First-principles data

Rb3Zn2NiF9 (P-3m1) / r2SCAN+U / heat of formation -2.77 eV atom⁻¹
Ti2VB2 (P4/mbm) / r2SCAN meta-GGA / heat of formation -0.71 eV atom⁻¹
CuGa3As2Se2 (P-4m2) / r2SCAN shifted to the HSE06 gap / calculated excess of the optical onset over the energy gap 0.04 eV / direct optical absorption onset E_onset at 10 μm⁻¹ 2.08 eV / direct contribution to the absorption coefficient at 589 nm 10 per μm / theoretical maximum power conversion efficiency of a 0.5 μm thick solar cell from direct absorption 29.2 %
Ta9Te8 (P1) / r2SCAN meta-GGA / volume per atom 24.0 Å³/atom
Cu2Pt(NH3)2(CN)6 (P-3m1) / HSE06 hybrid DFT / calculated direct gap E_g^dir 3.84 eV / calculated energy gap including spin-orbit interaction 3.82 eV / calculated minimum vertical band gap in the presence of SOC 3.82 eV
V6WMo2 (Fmmm) / r2SCAN meta-GGA / average Bader volume per V atom 12.4 Å^3 / average Bader volume per W atom 18.0 Å^3 / average Bader volume per Mo atom 17.1 Å^3
NbPtAu (Cmcm) / r2SCAN meta-GGA / abs. cross section per particle volume (small sphere in water, 400–700 nm) 11 μm²/μm³ / abs. cross section per particle volume (small sphere in water, 700–1350 nm) 4.3 μm²/μm³
Ba4MnGa2S6F4 (Cmce) / HSE06 hybrid DFT / calculated direct gap E_g^dir 3.91 eV
InMoS2 (P63/mmc) / r2SCAN+rVV10 / Mo quadrupolar coupling magnitude 2.98 MHz / maximum molybdenum nuclear quadrupole resonance (NQR) frequency 0.893 MHz / principal component of the electric field gradient at the sulfur site -2.90 ×10²¹ V/m² / EFG asymmetry parameter η at the S site 0.00 / S quadrupolar coupling magnitude 4.87 MHz / maximum sulfur nuclear quadrupole resonance (NQR) frequency 2.44 MHz
Y5ZrP6 (C2/m) / r2SCAN meta-GGA / ε_2 at 3 eV excluding the intraband (Drude) term 10 / ε_2 at 5 eV excluding the intraband (Drude) term 8.2
TbMnO4 (I41/amd) / r2SCAN+U / in-plane (ab) electron effective mass 8.9 mₑ / conduction-band effective mass along c 2.8 mₑ
Y4CuTeSe2 (P2/m) / r2SCAN+rVV10 / CIE 1976 lightness 63 / colour parameter a* 8 / CIELAB b* 11 / CIE 1976 a,b chroma 13